Calculated properties

According to rev-vdW-DF2//r2SCAN+rVV10, the reaction O-H* + O-AlEt2* → (O)2AlEt* + C2H6 (later ligand exchange; following O-H* + AlEt3 → O-AlEt2* + C2H6; the grafted Al is bonded to one O and one OH of the surface) on amorphous Ta2O5 with 4.7 OH per nm² (1.27 nm² cell) (remark: r2SCAN+rVV10 missed its lab check on barriers; one patch of a glass that a learned potential made) has a ΔE‡ of 0.96 eV and a ΔE‡_rev (adsorbed products) of 1.63 eV. According to rev-vdW-DF2, the reaction Al(N(CH3)2)2(CH3)* → Al(N(CH3)2)(CH3)* + N(CH3)2* on Al-terminated D023-ZrAl3(110) (remark: this method missed its lab check) has an activation energy from the adsorbed reactant of 0.60 eV and a transition-state energy relative to the gas-phase reactant of -2.21 eV. At the HSE06 (relaxed in HSE06) level, V_O defect in amorphous In-Ga-Mg oxide, In/Ga/Mg = 1/1/1 (site-averaged, EF at the CBM, relative to ½O2) (remark: a learned potential made the glass; not checked against measurements; at some sites another trap is over 1 eV lower) shows an energy required to form the defect in charge state 0 of 3.67 eV. At the level of a mean-field microkinetic model on r2SCAN+rVV10//rev-vdW-DF2 (worse than guessing on published processes), thermal ALD of Ni on Ni(111) from Ni(tmeda)Cl2, then CH3CH2I, then H2 (doses: 10 Pa for 2 s then 100 Pa for 10 s then 100 Pa for 10 s, with 5 s purges, tmeda: tetramethylethylenediamine) (remark: this model missed its lab check; the model has no sink for the precursor's carbon, so any that stays limits growth; no sign that the precursor is stable; the precursor may be bound too weakly, as this method favours another spin) shows an ALD window upper limit (scan range 50–400 °C) of 400 °C.